Simulation summary

We ran r²SCAN on AlIr4Ti in F-43m and found that its formation energy from the elements is -0.22 eV per atom. We ran optB88-vdW on HfSnTe6V in P3m1 (remark: doubtful: it includes the strain energy of another functional's geometry) and found that its formation energy from the elements is -0.35 eV per atom.